GaB$_2$N$_3$ (Cmcm, #63), fixed AlB$_2$N$_3$ cell by r2SCAN+rVV10 → computed bandgap energy 2.95 eV
PF$_4$I (P4/nmm, #129) by HSE06@PBE → computed bandgap energy 3.28 eV
Zn$_2$Cd$_4$SeTe$_5$ (Pmm2, #25), under biaxial strain of +2.4% in the (010) plane, other dimensions fixed by PBE0@PBE → computed bandgap energy 1.87 eV
Ge$_3$Sb$_2$Se$_3$Te$_3$ (C2/m, #12), (001) in-plane biaxial strain of +0.8% by DFT-PBEsol → computed bandgap energy 0.00 eV